First-principles data

formula; space group; functional; mean lattice thermal conductivity at 300 K by the Boltzmann equation in r2SCAN [W/(m K)]; lattice thermal conductivity in its worst direction at 300 K by the Boltzmann equation in r2SCAN [W/(m K)]; ratio of the best direction's lattice thermal conductivity to the worst's at 300 K by the Boltzmann equation in r2SCAN; mean width of the phonons, as a share of their frequency, at 300 K by the Boltzmann equation in r2SCAN [%]; share of the lattice thermal conductivity that is tunnelling between modes at 300 K by the Boltzmann equation in r2SCAN [%]
ZnCu2GeTeS3; Cm, #8; Boltzmann equation in r²SCAN; 6.49; 5.82; 1.25; 2.70; 1.76